DFT results

Q: What does ωB97M-V/SMD//B3LYP-D4 give for the third transition state in the aqueous cleavage of the Si-Si bond of SiH(GeH3)2-SiH3 (a cluster model of SiGe) by F⁻ (3 further explicit waters, etchant at 1 mol/L, associative path; at this point: Si-O forms and H transfer)?
A: The intrinsic atomic orbital (IAO) charge on the Si center is 0.81 e, the IAO-derived partial atomic charge on the Si being displaced is -0.08 e and the Wiberg bond index of the forming Si–O bond is 0.29.

Q: What does ωB97M-V/SMD//B3LYP-D4 give for the third transition state in the aqueous cleavage of the Si-C bond of Si(OH)3-C(SiH3)3 (a cluster model of SiC or SiCO) by HF (3 further explicit waters, etchant at 1 mol/L, associative path; at this point: 3 H transfers)?
A: The intrinsic atomic orbital (IAO) charge on the Si center is 2.01 e and the IAO-derived partial atomic charge on the C being displaced is -1.52 e.

Q: What does ωB97M-V/SMD//B3LYP-D4 give for the second intermediate in the aqueous cleavage of the Si-Si bond of SiH(OH)-SiH2 in the ring SiH(OH)(SiH2)3 (a cluster model of amorphous silicon) by F⁻ (3 further explicit waters, etchant at 1 mol/L, associative path; at this point: with the bond broken and a new group on the center)?
A: The intrinsic atomic orbital (IAO) charge on the Si center is 1.27 e, the IAO-derived partial atomic charge on the Si being displaced is -0.36 e and the Si–F Wiberg index for the newly created bond is 0.59.

Q: What does ωB97M-V/SMD//B3LYP-D4 give for the second intermediate in the aqueous cleavage of the Si-Ge bond of Si(GeH3)(OH)2-GeH3 (a cluster model of SiGe) by water (helped by NH3) (3 further explicit waters, etchant at 1 mol/L, associative path; at this point: with the bond broken and a new group on the center)?
A: The intrinsic atomic orbital (IAO) charge on the Si center is 1.55 e and the IAO-derived partial atomic charge on the Ge being displaced is -0.38 e.

Task: estimate the ωB97M-V/SMD//B3LYP-D4 result for the eighth transition state in the aqueous cleavage of the Si-N bond of Si(NH2)F2-NHSiH3 (a cluster model of silicon nitride) by water (helped by H3PO4) (3 further explicit waters, etchant at 1 mol/L, associative path; at this point: Si-N breaks).
Answer: intrinsic atomic orbital (IAO) charge on the Si center 1.95 e and IAO-derived partial atomic charge on the N being displaced -1.03 e

Q: What does ωB97M-V/SMD//B3LYP-D4 give for the first intermediate in the aqueous cleavage of the Si-C bond of Si(CH2SiH3)(OH)2-CH2SiH3 (a cluster model of SiC or SiCO) by HF (3 further explicit waters, etchant at 1 mol/L, dissociative path; at this point: with the bond broken and nothing in its place)?
A: The intrinsic atomic orbital (IAO) charge on the Si center is 1.77 e and the IAO-derived partial atomic charge on the C being displaced is -0.89 e.

Q: What does ωB97M-V/SMD//B3LYP-D4 give for the third intermediate in the aqueous cleavage of the Si-Si bond of SiH2(OH)-SiF3 (a cluster model of silicon) by F⁻ (3 further explicit waters, etchant at 1 mol/L, associative path; at this point: with the bond broken and a new group on the center)?
A: The intrinsic atomic orbital (IAO) charge on the Si center is 1.41 e, the IAO-derived partial atomic charge on the Si being displaced is 0.96 e and the Si–F Wiberg index for the newly created bond is 0.52.

Task: estimate the ωB97M-V/SMD//B3LYP-D4 result for the fourth transition state in the aqueous cleavage of the Si-Sn bond of SiF3-SnH3 (a cluster model of SiGeSn) by F⁻ (3 further explicit waters, etchant at 1 mol/L, associative path; at this point: 2 H transfers).
Answer: intrinsic atomic orbital (IAO) charge on the Si center 2.05 e and IAO-derived partial atomic charge on the Sn being displaced 0.11 e

Task: estimate the ωB97M-V/SMD//B3LYP-D4 result for the second intermediate in the aqueous cleavage of the Si-Si bond of Si(OH)2-Si on an edge of a ten-atom cage cut from silicon and capped with H, as on a (100) face (a cluster model of silicon) by HF2⁻ (3 further explicit waters, etchant at 1 mol/L, associative path; at this point: with the bond broken and a new group on the center).
Answer: intrinsic atomic orbital (IAO) charge on the Si center 1.60 e, IAO-derived partial atomic charge on the Si being displaced -0.39 e and Si–F Wiberg index for the newly created bond 0.62

Task: estimate the ωB97M-V/SMD//B3LYP-D4 result for the third intermediate in the aqueous cleavage of the Si-Ge bond of Si(GeH3)2F-GeH3 (a cluster model of SiGe) by F⁻ (3 further explicit waters, etchant at 1 mol/L, associative path; at this point: with the bond broken and a new group on the center).
Answer: intrinsic atomic orbital (IAO) charge on the Si center 1.23 e, IAO-derived partial atomic charge on the Ge being displaced -0.39 e and Si–O Wiberg index for the newly created bond 0.31

Q: What does ωB97M-V/SMD//B3LYP-D4 give for the intermediate in the aqueous cleavage of the Si-Si bond of SiH3-SiH3 (a cluster model of silicon) by NH3 (3 further explicit waters, etchant at 1 mol/L, direct path with no adduct; at this point: with the bond broken and a new group on the center)?
A: The intrinsic atomic orbital (IAO) charge on the Si center is 0.94 e, the IAO-derived partial atomic charge on the Si being displaced is -0.29 e and the Si–N Wiberg index for the newly created bond is 0.67.

Q: What does ωB97M-V/SMD//B3LYP-D4 give for the third transition state in the aqueous cleavage of the Si-Si bond of Si(OH)2F-SiH3 (a cluster model of silicon) by HF2⁻ (3 further explicit waters, etchant at 1 mol/L, associative path; at this point: H transfer)?
A: The intrinsic atomic orbital (IAO) charge on the Si center is 2.03 e and the IAO-derived partial atomic charge on the Si being displaced is -0.07 e.

Q: What does ωB97M-V/SMD//B3LYP-D4 give for the third transition state in the aqueous cleavage of the Si-Ge bond of SiH(OH)2-GeH3 (a cluster model of SiGe) by F⁻ (3 further explicit waters, etchant at 1 mol/L, associative path; at this point: H transfer)?
A: The intrinsic atomic orbital (IAO) charge on the Si center is 1.70 e and the IAO-derived partial atomic charge on the Ge being displaced is -0.10 e.

Q: What does ωB97M-V/SMD//B3LYP-D4 give for the second intermediate in the aqueous cleavage of the Si-H bond of SiH(SiH3)2-H (a cluster model of silicon) by OH⁻ (3 further explicit waters, etchant at 1 mol/L, associative path; at this point: with the bond broken and a new group on the center)?
A: The intrinsic atomic orbital (IAO) charge on the Si center is 0.70 e, the IAO-derived partial atomic charge on the H being displaced is -0.51 e and the Si–O Wiberg index for the newly created bond is 0.79.

Q: What does ωB97M-V/SMD//B3LYP-D4 give for the second transition state of water attack on the SiGe model cluster SiH2(OH)-Ge(GeH3)3 in aqueous solution (Si–Ge cleavage pathway) (3 further explicit waters, in pure water, direct path with no adduct; at this point: H transfer)?
A: The intrinsic atomic orbital (IAO) charge on the Si center is 1.39 e and the IAO-derived partial atomic charge on the Ge being displaced is -0.28 e.

Q: What does ωB97M-V/SMD//B3LYP-D4 give for the third transition state in the aqueous oxidation of the Si-Si bond of SiH2-SiH2 in the ring SiH2(SiH2)3 (a cluster model of amorphous silicon) by HO2⁻ (3 further explicit waters, etchant at 1 mol/L, multistep oxidation; at this point: Si-O forms and O-O breaks)?
A: The intrinsic atomic orbital (IAO) charge on the Si center is -0.28 e, the IAO-derived partial atomic charge on the Si being displaced is 0.84 e and the Wiberg bond index of the forming Si–O bond is 0.14.

Task: estimate the ωB97M-V/SMD//B3LYP-D4 result for the INT2 structure on the aqueous-phase pathway for Si–Sn scission of SiH3-SnH3 (a molecular model of SiGeSn) by the OH⁻ anion (3 further explicit waters, etchant at 1 mol/L, associative path; at this point: with the bond broken and a new group on the center).
Answer: intrinsic atomic orbital (IAO) charge on the Si center 1.04 e, IAO-derived partial atomic charge on the Sn being displaced -0.14 e and Si–O Wiberg index for the newly created bond 0.76

Task: estimate the ωB97M-V/SMD//B3LYP-D4 result for the third transition state in the aqueous cleavage of the Si-H bond of SiH2(SiH3)-H (a cluster model of silicon) by OH⁻ (3 further explicit waters, etchant at 1 mol/L, associative path; at this point: H transfer).
Answer: intrinsic atomic orbital (IAO) charge on the Si center 0.85 e and IAO-derived partial atomic charge on the H being displaced -0.45 e

Task: estimate the ωB97M-V/SMD//B3LYP-D4 result for the second intermediate in the aqueous cleavage of the Si-Si bond of Si(OH)-Si at a corner of a ten-atom cage cut from silicon and capped with H, as on a (111) face (a cluster model of silicon) by water (3 further explicit waters, in pure water, associative path; at this point: with the bond broken and a new group on the center).
Answer: intrinsic atomic orbital (IAO) charge on the Si center 1.10 e and IAO-derived partial atomic charge on the Si being displaced -0.28 e

Q: What does ωB97M-V/SMD//B3LYP-D4 give for the fourth transition state in the aqueous cleavage of the Si-Ge bond of SiH(OH)2-GeH3 (a cluster model of SiGe) by water (3 further explicit waters, in pure water, associative path; at this point: H transfer)?
A: The intrinsic atomic orbital (IAO) charge on the Si center is 1.70 e and the IAO-derived partial atomic charge on the Ge being displaced is -0.17 e.

Q: What does ωB97M-V/SMD//B3LYP-D4 give for the third transition state in the aqueous cleavage of the Si-Sb bond of SiH2(OH)-SbH2 (a cluster model of antimony-doped silicon) by HF2⁻ (3 further explicit waters, etchant at 1 mol/L, associative path; at this point: H transfer)?
A: The intrinsic atomic orbital (IAO) charge on the Si center is 1.44 e and the IAO-derived partial atomic charge on the Sb being displaced is -0.24 e.

Q: What does ωB97M-V/SMD//B3LYP-D4 give for the second intermediate in the aqueous cleavage of the Si-Si bond of SiH-Si across the dimer of a nine-atom cage cut from Si(100) and capped with H (a cluster model of silicon) by HF2⁻ (3 further explicit waters, etchant at 1 mol/L, associative path; at this point: with the bond broken and a new group on the center)?
A: The intrinsic atomic orbital (IAO) charge on the Si center is 0.72 e, the IAO-derived partial atomic charge on the Si being displaced is -0.41 e and the Si–F Wiberg index for the newly created bond is 0.58.

Task: estimate the ωB97M-V/SMD//B3LYP-D4 result for the INT2 structure on the aqueous-phase pathway for Si–Ge scission of SiH2(OH)-Ge(SiH3)3 (a molecular model of SiGe) by the HF2⁻ anion (3 further explicit waters, etchant at 1 mol/L, associative path; at this point: with the bond broken and a new group on the center).
Answer: intrinsic atomic orbital (IAO) charge on the Si center 1.44 e, IAO-derived partial atomic charge on the Ge being displaced -0.62 e and Si–F Wiberg index for the newly created bond 0.60

Q: What does ωB97M-V/SMD//B3LYP-D4 give for the fourth transition state in the aqueous cleavage of the Si-Ge bond of Si(GeH3)(OH)2-GeH3 (a cluster model of SiGe) by H2F3⁻ (3 further explicit waters, etchant at 1 mol/L, associative path; at this point: 5 H transfers)?
A: The intrinsic atomic orbital (IAO) charge on the Si center is 1.59 e and the IAO-derived partial atomic charge on the Ge being displaced is -0.14 e.